Zr15VO32 (P1, triclinic) by r2SCAN+U, with HSE06's ε∞ => static relative permittivity 19.9
Li4Fe2Si3O10 (C2/c) by r2SCAN+U, with HSE06's ε∞ => static relative permittivity 9.3
BaSr2O3 (P-3m1, trigonal) by r2SCANh => static relative permittivity 23.0
rhombohedral BiFeO3 (R3c) by r2SCAN+U, with HSE06's ε∞ => static relative permittivity 42.3; vs observed: static permittivity = 40 (300 K, at 9.4 GHz)
Gd4Mo4O11 (Pbam) by r2SCAN+U, with PBEsol+U's ε∞ => static relative permittivity 15.7
ZrSi2O6 (C2/c, monoclinic) by r2SCAN => static relative permittivity 7.4
Cu2CdSiS4 (I-42m) by r2SCAN => static relative permittivity 9.5
AcSiS3 (P21/c, monoclinic) by r2SCANh => static relative permittivity 11.7
Zn3BeS4 (R3m, rhombohedral) by r2SCAN => static relative permittivity 8.4
ZrTi2O6 (P1, triclinic) by r2SCAN => static relative permittivity 53.9
PbLa2Br2 (P-3m1, trigonal) by HSEsol => static relative permittivity 22.7
GaP3O9 (Cc, monoclinic) by r2SCAN => static relative permittivity 5.9
chalcopyrite LiAlTe2 by HSE06 => static relative permittivity 7.6
MgAl2O4 spinel (Fd-3m, cubic) by r2SCAN0 => static relative permittivity 7.6; vs observed: static permittivity = 8.3 (spinel, ceramic, at 1 MHz)
Ca3InN3 (P63/m) by r2SCAN => static relative permittivity 16.2
InSiS3 (P-31m, trigonal) by r2SCAN+rVV10 => static relative permittivity 11.4
MgCd2Te3 (Cc) by r2SCAN+rVV10 => static relative permittivity 9.2
DyAlO3 perovskite by PBE0 => static relative permittivity 16.3; vs observed: static permittivity = 17.6 (ceramic, at 10 GHz)
β-SnWO4 by r2SCAN => static relative permittivity 14.8
defect chalcopyrite HgIn2Te4 by r2SCAN => static relative permittivity 13.9; vs observed: HgIn2Te4 (defect stannite, I-42m): static permittivity = 9.64 (single crystal, along c, 300 K, infrared reflectivity)
B1 SrO by r2SCAN0 => static relative permittivity 15.3; vs observed: static permittivity = 13
CaNb2O4 (Pbcm, orthorhombic) by r2SCAN => static relative permittivity 11.7
Tl3TaO4 (Imm2, orthorhombic) by r2SCANh => static relative permittivity 14.4
Ti2Si2O7 (C2/m, monoclinic) by r2SCAN, with HSE06's ε∞ => static relative permittivity 9.2
rhombohedral perovskite LaAlO3 by r2SCAN => static relative permittivity 26.9; vs observed: static permittivity = 23.7 (rhombohedral, polycrystal, orientational average, capacitance)
Zr3SnO8 (P1, triclinic) by r2SCAN => static relative permittivity 19.4
Mg4Fe3GaO4(BO3)4 (Pm, monoclinic) by r2SCAN+U, with HSE06's ε∞ => static relative permittivity 11.3
AgAl3As2Te2 (P-4m2) by HSE06 => static relative permittivity 9.6
PaV3O6 (R3, rhombohedral) by r2SCAN, with HSE06's ε∞ => static relative permittivity 18.5
In2V2O7 (C2/m, monoclinic) by r2SCAN+U, with HSE06's ε∞ => static relative permittivity 27.0
CaHgSi2P4 (I-4) by r2SCANh => static relative permittivity 17.0
ordered Cs0.5Na0.5O (P63/mmc, hexagonal) by r2SCANh => static relative permittivity 9.0